Crystal; Space group; Theory; Lattice constant a [Å]
Fr2PdH6; No. 225; DFT-HSE06; 9.191